Computed values

formula  space group  case  functional  remark  result
AuBiTe  -  (001) surface slab, thickness ≈ 10 Å, indices referred to the ordered cell, As substituted for the outermost Bi  DFT-r2SCAN  -  density of states within about 0.2 eV of the Fermi energy 0.282 states/eV per atom
mercury polonide  P3121  -  DFT-r2SCAN  -  C13 12.77 GPa; C33 36.41 GPa; C44 13.03 GPa; ν (Hill average) 0.271; aggregate compressional wave velocity VP 1.702 km s⁻¹; transverse acoustic velocity vT in polycrystalline form 0.954 km s⁻¹
ScMnGe  P4/nmm  (001)-oriented surface, 20.2 Å thin film  DFT (LDA)  doubtful: it includes the strain energy of another functional's geometry  surface energy γ 1.14 J m-2
Y5ScIn2N2  I4/mmm  -  vdW-DF3-opt2  -  density of states within about 0.4 eV of the Fermi energy 0.429 states/eV per atom
Ta2Ru3Al  P4/mmm  (110)-oriented surface, 8.8 Å thin film  DFT-HSE06  doubtful: it includes the strain energy of another functional's geometry  surface energy γ 2.32 J m-2
ordered Mo0.75W0.25Te2  Pm  -  r²SCAN+D3(BJ)  -  average bond length from Mo to its 8 closest atoms 2.784 Å; average bond length from W to its 8 closest atoms 2.782 Å
ordered CsCl0.75Br0.25  Pm-3m  S_Br defect, substituted fraction x = 1/4  r²SCAN+D4  -  total spin moment per cell 1 μB; largest local magnetic moment (spin contribution) 0.874 μB
RhAsP  P21  -  PET-OMat-S+D3(BJ) (machine-learned potential)  -  formation enthalpy -0.61 eV atom⁻¹
vacancy-ordered double perovskite rubidium hexabromotitanate(IV)  -  Sb_Ti defect, substituted fraction x = 1/4  DFT (LDA)  doubtful  total spin moment per cell 0.497 μB; largest local magnetic moment (spin contribution) 0.083 μB
NiCuAl3  -  (11-20) film, about 8 Å thick, with Co for the outermost Al  DFT-r2SCAN  -  density of states within about 0.2 eV of the Fermi energy 0.464 states/eV per atom; DOS spin polarization near EF -31.76 %; largest local magnetic moment (spin contribution) 1.871 μB
alpha-lead monoxide  -  Y_Pb defect, substituted fraction x = 1/16  r²SCAN+rVV10  -  total spin moment per cell 1 μB; largest local magnetic moment (spin contribution) 0.060 μB
InGaSe3  C2/m  neutral Ga-on-In antisite, 30-atom cell, from the pure elements  r²SCAN+rVV10  doubtful: it includes the strain energy of another functional's geometry  defect formation energy 0.30 eV